compound, method, remark, interfacial cleavage energy [J/m2], Wad (capped at 2γ_metal) [J/m2], angle of contact [degrees]
Y(0001)/GaN(10−10) stack, r2SCAN+rVV10, this method failed its lab check, 3.04, 2.42, 0